Calculations on the reaction O-TaCl4* + H2O → O-TaCl3(OH)* + HCl (co-reactant's ligand exchange; following O-H* + TaCl5 → O-TaCl4* + HCl; the grafted Ta is bonded to one O and one OH of the surface) on α-cristobalite SiO$_2$(101) terminated by 4.9 non-geminal single silanol groups per nm² (1.63 nm² surface cell) with ωB97M-V//r²SCAN+rVV10 (remark: not checked against measurements) yield a ΔE$_{ads}$ before reaction (negative if bound) of -1.17 eV, a reaction energy from separated reactants to separated products of 0.09 eV, an E$_{rxn}$ at the most stable site found (separated products vs. separated reactants) of -0.17 eV, an E$_{rxn}$ with the gaseous product still adsorbed, relative to the separated reactants of -0.31 eV and an energy required to desorb the gaseous product of 0.39 eV.
Calculations on Si3Ge (P-4m2) with In on 1.56% of the Ge sites (1.9×10²⁰ cm⁻³) (ordered alloy, periodic array of neutral dopants, at the undoped r2SCAN lattice, no spin-orbit coupling) with r2SCAN meta-GGA (remark: the same calculation in HSE06 missed its lab check) yield a calculated dopant-induced band-gap change ΔE$_g$ between host-derived band edges of -0.057 eV.
With RPBE//rev-vdW-DF2, we obtain for the reaction Ir(CH2CHCH2)* + H* → Ir* + CH3CHCH2* on Al/Ir-terminated IrAl(110) (remark: this method puts whole depositions too far uphill) a ΔE$_{rxn}$ (species adsorbed separately) of 0.94 eV.
Calculations on the reaction HI* → H* + I* on Al-terminated θ-CuAl2(001) precovered with 13.7 O per nm² (surface cell area 1.46 nm²) with r²SCAN+rVV10//rev-vdW-DF2 (remark: the same calculation in rev-vdW-DF2 missed its lab check on clean surfaces' barriers; the surface itself rearranges; the layer rearranges into a lower form than its reference; the layer has a lower arrangement that the search missed; the barrier may be far too high, as the path may not begin at the reactant's lowest pose; the saddle has no imaginary mode on a rigid slab; counts from the reactant's rearranged layer; the top may be too high, as its layer is in a higher form than the reactant's; may include a further rebuilding of the surface; the saddle is mainly another motion than the bond's breaking) yield a reverse activation energy relative to the separately adsorbed products of 3.57 eV.
Calculations on a chromium-on-hafnium substitution (CrHf) in monoclinic HfO$_2$ (charge -1, spin 3/2, about C1 symmetry, nucleus: Cr with 6 O at 1.92 to 2.23 Å, part of the defect and with the most spin) with r²SCAN on HSE06 geometries yield a Voronoi spin population of the atom of 2.848 electrons.
With harmonic transition-state theory on rev-vdW-DF2, we obtain for the decomposition of surface-bound NHN to surface-bound N$_2$ and hydrogen adatom on Mo(110) (remark: this method missed its lab check on barriers) a log10 of the rate constant of the forward reaction in s⁻¹ at 200 °C of 2.6, a log10 of the rate constant of the forward reaction in s⁻¹ at 300 °C of 4.5, a log10 of the rate constant of the forward reaction in s⁻¹ at 400 °C of 5.8 and a log10 of the reverse rate constant in s⁻¹ at 300 °C, per site at unit coverages of -0.2.
Calculations on gaseous HNCO (name: isocyanic acid) with B2GP-PLYP-D3(BJ)//ωB97X-D3(BJ) (remark: the ion is at best metastable) yield an EA_adiab of -0.57 eV.
With scalar-relativistic PBE0, we obtain for an isolated pair of neutral Ta and Tl atoms (lowest electronic state found, head-on collision, by centre-of-mass energy) (remark: not checked against measurements) a minimum internuclear distance at a collision energy of 300 eV of 1.022 Å, a minimum internuclear distance at a collision energy of 1000 eV of 0.779 Å and a minimum internuclear distance at a collision energy of 3000 eV of 0.588 Å.
With rev-vdW-DF2, we obtain for an ordered monolayer of the phosphonic acid C18H39O3P (R-PO(OH)2 → RPO3* + H2, R = octadecyl) on unmodified TiN (100) surface (grafting density 3.2 molecules/nm², 2 per simulation cell) (remark: this kind of calculation missed its lab check; such tilts were far too large) a mean chain tilt from the substrate normal of 55 °.
Calculations on a monovacancy (VSi) in Si (charge +1, spin 1/2, about D2d symmetry, nucleus: Si with 4 Si at 2.35 to 2.39 Å, 3.9 Å from the atom with the most spin, mean of 8 alike) with PBEsol on HSE06 geometries (remark: the ground state is unsure; may not be the lowest state of this charge; not fully relaxed; not the lowest state that a search found; the isotropic part lacks core polarization) yield an isotropic hyperfine constant a(²⁹Si) of -7.11 MHz and a ²⁹Si anisotropic hyperfine parameter b (with A∥ = a + 2b) of -1.92 MHz.
With r2SCAN meta-GGA, we obtain for a substrate-free layer, 4.91 nm thick, parallel to the (111) plane of CoSi$_2$ (Fm-3m) (48 atomic planes, both surfaces ending in Si 0.77 Å above the adjacent Co plane as cut) (remark: this method missed its lab check on elements' work functions) a work function of 5.23 eV.
Calculations on the gas-phase reaction PH2(CF3) → PH2 + CF3 with PBE0-D3(BJ) yield a bond dissociation energy at 298 K (as an enthalpy) of 288.1 kJ mol⁻¹ and a ΔS of reaction at T = 298 K and p = 1 bar of 165 J/(mol K).
With harmonic transition-state theory on rev-vdW-DF2, we obtain for decomposition of adsorbed Ru(CH$_2$CHCHCH$_2$)(CO)$_3$ to adsorbed Ru(CO)$_3$ and adsorbed CH$_2$CHCHCH$_2$ on the Ru(0001) surface (remark: this method missed its lab check on barriers) a log10 of the rate constant of the forward reaction in s⁻¹ at 200 °C of 9.9, a log10 of the rate constant of the forward reaction in s⁻¹ at 300 °C of 10.5, a log10 of the rate constant of the forward reaction in s⁻¹ at 400 °C of 10.9, a log10 of the reverse rate constant in s⁻¹ at 300 °C, per site at unit coverages of 8.8 and a log10 of the reactive sticking coefficient at 300 °C of 0.0.
With ωB97M-V/C-PCM//B3LYP-D4, we obtain for the acid hydrolysis of the Si-O bond in SiF$_3$-OH by aqueous H$_3$O⁺ (1 M etchant, 3 more waters treated explicitly, associative channel) (remark: this method missed its lab check; the change with temperature is unreliable; probably too high, as the hydronium must stay beside the bond) a log10(k$_{Eyring}$/s⁻¹) per bond at 80 °C with 1 mol/L etchant of -1.9 and a log10(k$_{Eyring}$/s⁻¹) per bond at 160 °C with 1 mol/L etchant of -1.3.
Calculations on the exchange reaction MoOF$_4$(g) + SiH$_2$Cl$_2$(g) → MoH(O)F$_3$(g) + SiHCl$_2$F(g) with ωB97X-D3(BJ) yield a molar activation entropy from infinitely separated reactants along the singlet reaction path at 1 bar and 298 K of -169.4 J/(mol K) and a ZPVE term in the enthalpy barrier for the singlet channel with respect to infinitely separated reactants of 5.2 kJ mol⁻¹.
Calculations on wurtzite AlN with B on 4.17% of the cation sites (stress-free, one quasi-random Al46B2N48 cell) with r²SCAN+rVV10 yield a κ$_⊥$ (static, perpendicular to c, fixed strain) of 7.99 and a static dielectric constant parallel to c at constant strain, ε$_∥$^S of 9.32.
Calculations on a surface Ga atom (bonded to 4 O, and to N of the adsorbate; 2.0 Å below the adsorbate-free surface's top heavy atom) beside intact adsorbed Zr(NMe2)4 on clean a-InGaZnO$_4$ slab (at a coverage of 0.86/nm²) with HSE06 ΔSCF on r²SCAN+rVV10 geometries (remark: its lab check passed, but had no case like this; one small patch, and a learned potential made the glass; partly dissociated, with a bond stretched by over 18%; its calibration, in a metal, may not carry over) yield a Ga 2p3/2 BE (vs. E$_{vac}$ of the adsorbate-free surface, one-point calibration to experiment) of 1123.19 eV.
With r2SCAN meta-GGA, we obtain for the Al vacancy on the Ca-terminated (111) surface of C15 Al$_2$Ca (surface atoms repositioned to the most stable arrangement identified in the cell of the ideal termination) (remark: not checked against measurements; uses lower magnetic states in which it wasn't relaxed; this form of the face wouldn't be stable in equilibrium) a ν* (Vineyard) of 1000 THz and a magnitude of the imaginary frequency at the saddle point of 4.1 THz.
Calculations on the V$_2$O$_5$ model cluster VO(OH)$_2$-OVO(OH)$_2$ at the second transition state of its vanadium–oxygen bond scission by HCl in aqueous medium (3 further explicit waters, etchant at 1 mol/L, its parts already together, a path on which the metal first binds the new group; at this point: V-O breaks) with B3LYP-D4/C-PCM yield a V–O(leaving group) distance of 2.685 Å and an absolute value of the imaginary frequency of 47 cm^-1.
Calculations on one impact of a neutral 8 eV He atom on bare (100) face of W (incident along the normal, on a line that passes 1.19 Å from W at the top and 1.11 Å from W 1.5 Å below the top, slab at 0 K) with r²SCAN molecular dynamics (remark: one trajectory, not a mean) yield a max. He depth relative to the highest host atom (positive below, negative above) of -0.02 Å, a closest-approach distance r$_{min}$ of the projectile to any tungsten atom of 1.43 Å and a maximum recoil energy of any W target atom of 0.13 eV.
With r2SCAN meta-GGA, we obtain for the antiphase boundary on (0 0 1) with displacement vector 1/2[1 0 0] in fluorite NiSi2 (remark: not checked against measurements) an E$_{APB}$ of 1.141 J m⁻².
With HISS, we obtain for P on O's site in alpha-Al2O3 (R-3c) (net spin 0 μB at charge +7 and 1 μB at charge +6) (remark: it has rearranged away from the named sites; one charge is never the lowest (negative U); the same atoms are lower as another defect; an unsure charge correction; such values missed their lab check) an energy released on relaxing charge state +7 from the equilibrium geometry of charge state +6 to its own of 1.97 eV, a Huang–Rhys factor in charge state +7, starting from the geometry of charge state +6 of 35, an effective vibrational energy ħΩ of the charge +7 state along the +7/+6 configuration coordinate of 50 meV, an energy released on relaxing charge state +6 from the equilibrium geometry of charge state +7 to its own of 1.76 eV, a Huang–Rhys factor in charge state +6, starting from the geometry of charge state +7 of 33 and an effective vibrational energy ħΩ of the charge +6 state along the +7/+6 configuration coordinate of 46 meV.
With rev-vdW-DF2, we obtain for N adlayer on the Ir(211) surface (surface cell area 1.09 nm²) (remark: the surface itself rearranges) a work function Φ at 11.0 nm⁻² of 6.16 eV, an adsorbate Bader charge, averaged over the adlayer, at 11.0 adsorbates/nm² of -0.67 e, a work function Φ at 13.7 nm⁻² of 6.02 eV, an adsorbate Bader charge, averaged over the adlayer, at 13.7 adsorbates/nm² of -0.70 e, a work function Φ at 16.4 nm⁻² of 6.06 eV and an adsorbate Bader charge, averaged over the adlayer, at 16.4 adsorbates/nm² of -0.74 e.
Calculations on gaseous AlMe(Me-amd)⁻ (singlet, anion of: (N,N'-dimethylacetamidinato)(methyl)aluminium) with ωB97X-D3(BJ) yield an Al Hirshfeld charge of -0.20 e, a Hirshfeld charge of the methyl ligand of -0.39 e and a Hirshfeld charge on the N,N'-dimethylacetamidinato ligand of -0.41 e.